[r2SCAN+rVV10] α-cristobalite SiO2(101) slab terminated with F at an areal density of 4.9 nm⁻², etch step (*O)SiF3 + HCl(g) → *OH + SiClF3(g) (HCl breaking the last Si-O back bond; once the site has reacted with 2 HF), simulation cell of 1.63 nm²: equilibrium length of the product's new O-H bond = 0.97 Å